Computed values

At the PBEsol ΔSCF on r2SCAN geometries level, C on O's site next to interstitial H in β-Ga2O3 (C2/m) (charge +3, on the O site with 3 Ga at 1.84 to 1.94 Å, atom: Ga with 3 O at 1.83 to 1.89 Å and 1 C at 2.00 Å, 2.0 Å from the defect) (remark: such values missed their lab check, which had only other elements) shows a Ga 2p binding energy shift with respect to the corresponding site in the pristine bulk of 0.68 eV and a Ga 2p core-level shift with respect to the site-averaged pristine bulk value of 0.75 eV.
At the LAK ΔSCF on r2SCAN geometries level, a Ga atom (neighbours O at 1.88, 1.88 and 1.88 Å; H at 1.67 Å; nearest metal In at 3.07 Å; 1.67 Å from the defect) at an O vacancy holding one H (charge +1; as H on metal; the missing O was bonded to 1 In, 2 Ga and 1 Zn; nearest metals Ga at 2.0 Å, Ga at 2.0 Å, Zn at 2.1 Å, In at 2.4 Å and Zn at 3.7 Å) in amorphous InGaZnO4 of low density (5.24 g/cm³) (remark: not checked against measurements; a learned potential made the glass; the structure isn't a minimum in HSE06; without the cell's charged background, about 0.2 eV higher per unit of positive charge) shows a Ga 2p core-level binding energy shift relative to the Ga average in the defect-free film of 0.22 eV.
According to r2SCAN ΔSCF, the phosphorus–hydrogen complex (P<sub>N</sub>–H<sub>i</sub>) in gallium nitride (charge -1, atom: Ga with 1 H at 1.63 Å, 3 N at 1.99 to 2.00 Å and 1 P at 2.25 Å, 1.6 Å from the defect) (remark: such values missed their lab check, which had only other elements) has a Ga 2p core-level binding energy shift from the defect-free crystal of -1.07 eV, an initial-state term of ΔE<sub>B</sub>(Ga 2p) (defective minus perfect crystal) of -0.80 eV and a core-hole screening component of the gallium 2p XPS chemical shift vs. the defect-free crystal of -0.27 eV.